Computed values

formula  symmetry  functional  Γ-point TO mode frequency [cm⁻¹]  observed
rock-salt NaBr  Fm-3m  AM05  122  zone-centre TO phonon 133 cm⁻¹ (table mostly at 300 K)